Simulation summary

Calculations on the reaction Hf-O + H2 → Hf-H + H-O of one molecule with one Hf-O bond in HfO$_2$ (amorphous) (for cleavage of one 2.35 Å bond selected for a low transition-state energy, where the attacked Hf has 6 O neighbors and the departing O has 3 Hf neighbors, with angles of 101° and 139° to the bond at that O) with PBE0-D3(BJ) on r2SCAN+rVV10 geometries (remark: barely checked against measurements; a learned potential made the glass; probably about 0.2 eV too low, to judge by coupled cluster on molecules; the search is unsure in glasses with a metal) yield an energy of the activated complex relative to the free gas and the bare glass of 0.75 eV and a reaction barrier measured from the molecule's most stable state beside the bond of 0.35 eV.

With r2SCAN, we obtain for interstitial Cu ($\mathrm{Cu_{i}}$) diffusion in α-Al$_2$O$_3$ (path: the lowest for long-range travel, charge +2) (remark: the supercell may bias an open shell's anisotropy; not checked against measurements) a strain derivative of the migration barrier for biaxial strain in the (001) plane (tensile positive) of -39 meV/%, a min. dE_m/dε over orientations (uniaxial stress ∥ [100], tensile ε > 0) of -49 meV/% and an upper limit over orientations of the slope of hopping barrier versus tensile strain, uniaxial loading along [100] of 5 meV/%.

With HSE06 on r2SCAN geometries, we obtain for Cu interstitial in hydrogenated amorphous silicon nitride (a-SiN:H, 20 at.% H) (q = +2, midgap Fermi level, mean over the most stable site in each supercell) (remark: not checked against measurements; the glass is a bond-switching model; the glass settled further in some cells; the guest binds to a flaw of the glass in some cells) a formation energy with μ_Cu set to the energy of an isolated Cu atom of 0.26 eV.

With r2SCAN+rVV10, we obtain for wurtzite Al0.75Sc0.25N with Ga on 8.33% of the cation sites ((0001) film at 0% biaxial strain, one quasi-random Al32Sc12Ga4N48 cell, uniform polarization reversal through the layered hexagonal structure) a P$_s$ = ΔP/2 along the c axis of 118.2 μC/cm², a mean anion shift relative to the cation sublattice of 1.112 Å and an effective anion charge averaged over the switching path of -3.00 e.

Calculations on the reaction of aqueous HF with Si(GeH$_3$)(SiH$_3$)(OH)-H (a cluster model of SiGe) that breaks the Si-H bond (3 additional explicit H₂O, etchant at 1 mol L⁻¹, associative reaction path) with ωB97M-V/SMD//B3LYP-D4 (remark: this method missed its lab check) yield a gas-phase electronic component of the free-energy barrier at 25 °C of 26.6 kJ mol⁻¹, a continuum solvation contribution to the Gibbs energy of activation at 25 °C of -6.6 kJ mol⁻¹, a zero-point correction to the Gibbs free energy barrier at 25 °C of -2.9 kJ mol⁻¹, a thermal enthalpy correction to ΔG‡ (excluding ZPE) at 25 °C of 0.1 kJ mol⁻¹ and an entropy correction (-TΔS) to the Gibbs activation energy at 25 °C of 50.8 kJ mol⁻¹.

With r2SCAN, we obtain for an O atom (bonded to 2 In, 1 Ga and 1 Zn; to 2 In and 1 Ga without the defect; 2.67 Å from the defect) at interstitial H (charge -1; as a hydroxyl; nearest metals In at 2.5 Å, In at 2.5 Å, In at 2.7 Å, Zn at 2.8 Å and Zn at 2.8 Å) in amorphous InGaZnO4 (cooled at 3 K/ps) (remark: not checked against measurements; a learned potential made the glass; it may ionize in a larger cell; metals trap two of the electrons, and in HSE06 such forms are almost never as stable as charge +1; includes a lasting rearrangement of the glass; without the cell's charged background, about 0.2 eV higher per unit of positive charge; with the core hole its sign may differ) an O 1s XPS binding energy shift (initial-state approximation) referenced to the mean of all O sites in the defect-free film of -0.24 eV and an O 1s BE shift (initial state only, same atom, defective minus pristine) of -0.09 eV.

With r2SCAN, we obtain for an H atom (neighbours Zn at 1.71 Å (which has 3 O), In at 1.91 Å (5 O); nearest O at 2.65 and 2.67 Å) at interstitial H (charge -1; as H on metal; nearest metals Zn at 1.7 Å, In at 1.9 Å, Zn at 3.2 Å, Ga at 3.3 Å and Ga at 3.3 Å) in amorphous mixed oxide of indium, gallium and zinc in the atomic proportions 1:1:2 (remark: such values missed their lab check, which had only other elements; a learned potential made the glass; usually not the lowest form at this charge) a C_Q (e²qQ/h) of ²H of 0.074 MHz and an asymmetry parameter η of the electric field gradient tensor of 0.05.

Calculations on anti-site disordering in hexagonal Ti$_3$Al (P6$_3$/mmc) (chemical long-range order 0.75 on a scale from 0 for random to 1 for ordered) with r2SCAN on PBEsol geometries yield a DOS at E$_F$ of 0.66 states/(eV atom) and a total energy per atom referenced to the perfect lattice of 0.047 eV atom⁻¹.

Calculations on a H–C defect pair ($\mathrm{H_{i}}$–$\mathrm{C_{S}}$) in molybdenite (MoS$_2$) (P6$_3$/mmc) (2H polytype, at the measured lattice, charge -1, C3v symmetry, local vibrational mode: the highest of 5, mainly a stretch of C-H) with r2SCAN yield a v = 0 → 1 transition wavenumber in this mode's one-dimensional anharmonic potential of 2963 1/cm, an anharmonic v = 0 → 2 transition wavenumber of 5794 1/cm, an anharmonic fundamental ν$_{01}$ after H → D isotopic substitution of 2206 1/cm, an anharmonic isotopic frequency ratio ν_H/ν$_D$ of 1.343 and a relative frequency shift due to anharmonicity Δν$_{anh}$/ν$_{harm}$ of -4.2 %.

Calculations on the reaction MoCl5 → MoCl4* + Cl* at a full inhibitor layer of methanesulfonic acid (bound by MeSO3H → CH3SO3* + ½ H2; 5.9 per nm²), less one molecule per cell, on clean Mo(110) (in-plane cell area 1.54 nm², pressure of the gas 10 Pa) with transition-state theory on r2SCAN+rVV10 (remark: not checked against measurements; a higher saddle may lie on the way; an unconfirmed saddle; each molecule is taken to wait as the bound ion; the adsorbed precursor is ionized, so this holds only at about one per cell; the product can fall back, so it assumes a further step that takes 1 s; the reference layer relaxed to a lower form; with estimated vibrations) yield a log10 of the site-normalised net rate (s⁻¹) at 250 °C, parallel reactions not considered of -14.0, a log10 of the site-normalised net rate (s⁻¹) at 400 °C, parallel reactions not considered of -11.1 and a log10 of the site-normalised net rate (s⁻¹) at 550 °C, parallel reactions not considered of -9.3.

Calculations on a substitutional Ni atom ($\mathrm{Ni_{Si}}$) in Si-I (charge +1, spin 1/2, about C3v symmetry, nucleus: Si with 1 Ni at 2.28 Å and 3 Si at 2.36 Å, 2.28 Å from the atom with the most spin) with DD-PBE0 on HSE06 geometries (remark: sensitive to the k-mesh; the isotropic part lacks core polarization) yield an isotropic HFCC of ²⁹Si of -90.8 MHz and a b(²⁹Si) (A∥ = a + 2b) of -26.0 MHz.

With rev-vdW-DF2, we obtain for AlH3(N(CH3)3) adsorbed on Ru(0001) a change in zero-point vibrational energy (ZPVE) upon adsorption of 0.05 eV, a net adsorbate charge (Bader partitioning of the electron density) of 0.79 e, an adsorbate-induced work function change, one adsorbate per 1.02 nm² of -2.37 eV and a highest harmonic wavenumber of the adsorbate of 3044 1/cm.